Computed values

## IrSb in #194
MACE-MPA-0 (machine-learned potential) results
remark: without LO-TO splitting
highest Γ-point phonon frequency: 172 cm^-1

## CaMnO₆Si₂ in #148, uniaxially strained by -1% along [112̄0]
SevenNet-l3i5 (machine-learned potential) results
remark: without LO-TO splitting
highest Γ-point phonon frequency: 1064 cm^-1